Simulation summary

## isolated Na⁰–Cs⁰ atom pair, lowest-lying state found, taken as positive with the positive pole at Cs
scalar-relativistic r2SCAN results
dipole moment at a separation of 1.2 Å: 3.85 D
dipole moment at a separation of 1.3 Å: 3.82 D
dipole moment at a separation of 1.4 Å: 3.90 D
dipole moment at a separation of 1.5 Å: 4.00 D
dipole moment at a separation of 1.6 Å: 4.09 D
dipole moment at a separation of 1.8 Å: 4.16 D

## gaseous TaH(CH3)2Cl2
ωB97X-D3(BJ) results
μ_tot: 1.78 D

## gaseous InBr3(NHMe2), name: tribromo(dimethylamine)indium
ωB97M-V without VV10//ωB97X-D3(BJ) results
μ_tot: 6.17 D

## gaseous InCl3(thf), name: trichloro(tetrahydrofuran)indium
ωB97M-V without VV10//ωB97X-D3(BJ) results
μ_tot: 6.31 D

## gaseous SiCl2(CH2CH2CH3)(OSiH2OSiH2OSiH2OSiH2Cl)
ωB97X-D3(BJ) results
μ_tot: 1.08 D

## gaseous BH3(OH2), name: aquatrihydridoboron
ωB97M-V without VV10//ωB97X-D3(BJ) results
μ_tot: 4.33 D

## gaseous IrH(C2H4)(NH2)Cp
ωB97X-D3(BJ) results
μ_tot: 3.45 D

## isolated Y⁰–Mo⁰ atom pair, lowest-lying state found, taken as positive with the positive pole at Mo
scalar-relativistic r2SCAN results
dipole moment at a separation of 1.3 Å: 0.00 D
dipole moment at a separation of 1.4 Å: -0.39 D
dipole moment at a separation of 1.5 Å: -0.85 D
dipole moment at a separation of 1.6 Å: -1.32 D
dipole moment at a separation of 1.8 Å: -2.43 D
dipole moment at a separation of 2 Å: -2.54 D